Simulation summary

r²SCAN predicts that a free-standing 0.16 nm thick (100) film of Mo (Im-3m) (1 atomic layer) (remark: not checked against measurements; the relaxation wasn't fully converged; magnetic here, unlike the bulk, perhaps spuriously) has an excess energy with respect to bulk at 0 K of 4.606 eV per atom and an excess energy normalized by the nominal surface area at 0 K of 3.71 J m-2.
DD-r2SCAN gives a Pt atom occupying a Si lattice site (Pt_Si) in beta-Si3N4 (P6_3/m, No. 176) (net spin moment: 1 μB for charge -3, 0 μB for charge -4) (remark: an unsure charge correction; such values missed their lab check) a reorganization energy in charge state -3, from the optimized geometry of charge state -4 of 1.24 eV, an electron–phonon coupling strength (Huang–Rhys factor) in charge state -3, from the geometry of charge state -4 of 46, an effective phonon energy at charge -3, -3/-4 configuration coordinate of 23 meV, a reorganization energy in charge state -4, from the optimized geometry of charge state -3 of 1.17 eV, an electron–phonon coupling strength (Huang–Rhys factor) in charge state -4, from the geometry of charge state -3 of 45 and an effective phonon energy at charge -4, -3/-4 configuration coordinate of 22 meV.
HISS gives near-interface Ge dangling bond (back bonds: 2 Ge, 1 O) in GeO2 on Ge(001) (0.9 Å into the Ge from interface 1, total charge +1, reaction: Ge-H + H in a bond of the channel → bare Ge + H2) (remark: one path at one site in one model; not checked against measurements) a ΔE = E_final − E_initial of 0.10 eV.
r2SCAN+rVV10 predicts that antipolar ZrO2 (orthorhombic, Pbca, No. 61) with cation-site occupancies of 6.25% Al and 6.25% Gd and a compensating O-site vacancy fraction of 3.12% (zero stress, one Zr28Al2Gd2O62 special quasirandom structure (SQS)) has an effective coordination of Al atoms of 5.5, a mean bond length around Al of 1.933 Å, an effective coordination of Zr atoms of 6.6, a mean bond length around Zr of 2.139 Å, an effective coordination of Gd atoms of 6.4 and a mean bond length around Gd of 2.310 Å.
ωB97M-V/SMD//B3LYP-D4 predicts that the aqueous cleavage of the Si-C bond of Si(OH)2F-CH3 (a cluster model of a low-k organosilicate) by OH⁻ (3 further explicit waters, etchant at 1 mol/L, associative path) (remark: this method missed its lab check) has a relative electronic energy of the pre-reactive complex (separated reactants set to zero) of -86.3 kJ/mol, a TS1 electronic energy relative to infinitely separated reactants (Si-O bond forming, H transferring) of -36.3 kJ/mol, an electronic energy of INT (adduct) relative to infinitely separated reactants of -76.0 kJ/mol, a second-transition-state electronic energy ΔE measured from the isolated reactants (Si–C bond scission accompanied by 2 H transfers) of 53.3 kJ/mol and an electronic energy of the exit-channel complex relative to the separated-reactant asymptote of -166.7 kJ/mol.
r2SCAN+rVV10//rev-vdW-DF2 predicts that adsorbed SiBr2CH3 on W(110) (remark: the same calculation in rev-vdW-DF2 missed its lab check; some starts fell apart, so it may be short-lived) has an energy of formation from CH4(g), SiH4(g), HBr(g) and H2(g) of -3.89 eV.
harmonic transition-state theory on RPBE//rev-vdW-DF2 gives loss of hydrogen to the surface, cyclo[CH2CH2CH2CH2CH2CH]* → cyclo[CH2CH2CH2CH2CHCH]* + H*, on Si-terminated C54-TiSi2(111) a base-10 logarithm of the forward reaction rate constant in s⁻¹ at 200 °C of -2.7, a base-10 logarithm of the forward reaction rate constant in s⁻¹ at 300 °C of -0.1, a base-10 logarithm of the forward reaction rate constant in s⁻¹ at 400 °C of 1.8 and a lg(k_rev/s⁻¹) at 300 °C, site-normalised, unit coverages of 4.8.
ωB97M-V/SMD//B3LYP-D4 with 12 explicit outer waters gives the aqueous deprotonation step [TeO(HO2)(OH)4]⁻ → [TeO2(HO2)(OH)3]²⁻ + H⁺ (ligand, in any protonation state: peroxide) (remark: this method missed its lab check; the method's mean absolute error on like measurements is 1.6 log units) a negative base-10 logarithm of the acid dissociation constant at 25 °C of 10.0 and a standard Gibbs free energy of reaction at 25 °C of 57.3 kJ/mol.
HISS predicts that one F atom replacing one O atom in amorphous Ga-Zn oxide (Ga:Zn atomic ratio 1:5) (O site initially coordinated by four Zn (1.93, 1.95, 1.95, 2.02 Å), Fermi level at the CBM, chemical potentials from ½F2 and ½O2) (remark: a learned potential made the glass; not checked against measurements; one site in one model) has a formation energy in charge state +1 of 0.31 eV.
GGA-PBEsol gives Be-substituted polar orthorhombic HfO2 with Be on 3.12% of cation sites and 1.56% of the O sites vacant to compensate it (no applied stress, one quasirandom Hf31BeO63 supercell, single-domain homogeneous reversal, Pbcm-mediated, O crossing from one side of the cation planes to the other) (remark: the same calculation in r2SCAN+rVV10 missed its lab check; real films switch at far lower fields) an intrinsic switching field from the maximum slope of the energy path, forward of 24.9 MV/cm and an intrinsic coercive field from the maximum slope of the switching path, backward of 17.5 MV/cm.
ωB97M-V//r2SCAN+rVV10 predicts that HCl/Si(111):F, with each top-layer Si bonded to a single F (non-dissociative adsorption, θ = 0.87 nm⁻²) (remark: not checked against measurements; an idealized termination) has an adsorbate binding energy Eb (more negative = stronger binding) of -0.11 eV.
r²SCAN gives In-doped layered hexagonal GaN (33.3% of cation sites, layers held flat) (wz (0001) in-plane lattice, ε∥ = +3%, 1 SQS, Ga32In16N48) (remark: not checked against measurements) an a-axis lattice parameter of 3.403 Å and a cell length c of 4.981 Å.